crystal & symmetry & method & mean atomic volume [A^3/atom] \\
\hline
MoSSe & Pnma & CHGNet 0.3.0+D3(BJ) (machine-learned potential) & 19 \\
HfTi$_2$VO$_8$ & P-1 & DFT (PBEsol) & 11 \\